Simulation summary

| Compound | Space group | Case | Method | Result | measured |
|---|---|---|---|---|---|
| PbSnS₂ (lead tin sulfide) | R3̄m, no. 166 | (101̄0)-oriented surface, slab thickness = 8.3 Å | LAK | computed energy gap 0.75 eV | bulk PbSnS2 (Pnma): optical gap 1.05 eV |
| ordered Si₁.₅Ge₀.₅C | Pmm2, no. 25 | neutral vacant silicon site (site 3 of 4), 24-site supercell | PBE | maximum atomic displacement in the host lattice 0.406 Å | - |
| Cs₂HgF₄ (cesium mercury fluoride) | I4/mmm, no. 139 | fluorine-site oxygen (next to 1 Hg), ε_biaxial = -1.5%, strain plane (001) in the ordered-cell basis, doping level 1/20 | LDA | lattice parameter a 4.469 Å; length of lattice vector c 14.13 Å; ⟨dNN⟩ at the dopant site 1.991 Å; per-atom volume change ΔV/V0 -0.617 % | - |
| VGaSrBaO₆ | F4̄3m, no. 216 | - | PBEsol | cell volume per atom 11.8 Å^3/atom | - |